Simulation summary

compound  symmetry  case  theory  change in total magnetic moment of the cell on adding one Br atom [Bohr magnetons]
tetragonal Sr2Fe2OSe2F2  #139  Br in an interstitial position  r2SCAN meta-GGA  1
orthorhombic Ba2Sc2O5  #55  Br in an interstitial position  r2SCAN meta-GGA  1